Task: estimate the PBEsol result for a neutral O interstitial in Nb3CP2 (R32) (24-atom cell).
Answer: largest shift of a host atom 0.657 Å

Task: estimate the r2SCAN result for a neutral O vacancy (next to 1 Ge) in HfGeZrTiO8 (C2) (24-atom cell).
Answer: largest shift of a host atom 0.345 Å

Q: What does PBEsol give for neutral Cdᵢ in ordered Cd₀.₄Zn₀.₆S (Cm, monoclinic) (calculated in a cell of 30 atoms)?
A: The largest shift of a host atom is 0.182 Å.

Q: What does PBEsol give for neutral Seᵢ in SnGe₅Se₆ (Pm, monoclinic) (calculated in a cell of 24 atoms)?
A: The largest shift of a host atom is 1.010 Å.

Q: What does PBE give for neutral Gaᵢ in ordered In₀.₅Ga₀.₂₅Al₀.₂₅N (I4̄, tetragonal) (calculated in a cell of 32 atoms)?
A: The largest shift of a host atom is 0.659 Å.

Task: estimate the PBE+D3(BJ) result for neutral Sᵢ in InS (C2/m, monoclinic) (biaxial ε_∥ = +1% on (001), 36 atoms/cell).
Answer: largest shift of a host atom 0.812 Å

Task: estimate the PBE result for neutral Mgᵢ in MgZn₂S₂Se (P3m1, trigonal) (calculated in a cell of 24 atoms).
Answer: largest shift of a host atom 2.721 Å

Task: estimate the r2SCAN+D3(BJ) result for neutral Fᵢ in 1T-TiSe₂ (P3̄m1, trigonal) (calculated in a cell of 27 atoms).
Answer: largest shift of a host atom 0.588 Å

Task: estimate the PBE result for a neutral Y interstitial in Y2ScInN4 (I4/mmm) (32-atom cell).
Answer: largest shift of a host atom 0.862 Å

Q: What does PBEsol give for a neutral C-on-Si antisite (site 3 of 7) in Si7C (Cm) (32-atom cell)?
A: The largest shift of a host atom is 0.336 Å.

Q: What does PBEsol give for neutral Bᵢ in hP12-WB₂ (calculated in a cell of 48 atoms)?
A: The largest shift of a host atom is 0.069 Å.

Task: estimate the PBE+D3(BJ) result for neutral Zrᵢ in ordered ZrS₁.₅Se₀.₅ (P3m1, trigonal) (calculated in a cell of 24 atoms).
Answer: largest shift of a host atom 0.160 Å

Task: estimate the r2SCAN result for neutral Oᵢ in rocksalt TiN (Fm3̄m, cubic) (calculated in a cell of 32 atoms).
Answer: largest shift of a host atom 0.304 Å

Q: What does PBEsol give for neutral Hfᵢ in Hf₂Zr₂CN₂ (R3m, rhombohedral) (calculated in a cell of 28 atoms)?
A: The largest shift of a host atom is 0.253 Å.

Q: What does PBEsol give for neutral Fᵢ in GaAl₂P₂As (P3m1, trigonal) (calculated in a cell of 24 atoms)?
A: The largest shift of a host atom is 0.339 Å.

Q: What does PBEsol give for neutral Pᵢ in GaAl₂PAs₂ (P3m1, trigonal) (calculated in a cell of 24 atoms)?
A: The largest shift of a host atom is 1.103 Å.

Q: What does r2SCAN give for neutral Nᵢ in TaTi₃Si₄ (Pmmm, orthorhombic) (calculated in a cell of 32 atoms)?
A: The largest shift of a host atom is 0.252 Å.

Q: What does r2SCAN give for neutral Hᵢ in AlB2-type HfB₂ (calculated in a cell of 24 atoms)?
A: The largest shift of a host atom is 0.057 Å.

Q: What does PBEsol give for neutral Hᵢ in ordered In₀.₅Al₀.₅N (P3m1, trigonal) (calculated in a cell of 36 atoms)?
A: The largest shift of a host atom is 0.609 Å.

Q: What does PBEsol give for a neutral H interstitial in HfTiSi2 (Pmc21) (32-atom cell)?
A: The largest shift of a host atom is 0.059 Å.

Q: What does PBEsol give for neutral Liᵢ in zincblende ZnSe (calculated in a cell of 32 atoms)?
A: The largest shift of a host atom is 0.072 Å.

Task: estimate the r2SCAN result for a neutral Cu interstitial in wolframite InTaO4 (P2/c) (24-atom cell).
Answer: largest shift of a host atom 0.212 Å

Task: estimate the PBE result for a neutral O interstitial in MoN (P63/mmc) (32-atom cell).
Answer: largest shift of a host atom 0.341 Å

Task: estimate the PBEsol result for neutral Oᵢ in Pb₃S₂Se (P3̄m1, trigonal) (calculated in a cell of 36 atoms).
Answer: largest shift of a host atom 0.466 Å